With HSE06, we obtain for self-trapped holes (a peroxide at charge +2) in amorphous Ga2O3 (Fermi level at the conduction band minimum, against the perfect film) (remark: a learned potential made the glass; not checked against measurements, and a related check on crystals missed) a standard deviation over sites at the top of the valence band of the formation energy (charge +2) of 0.43 eV.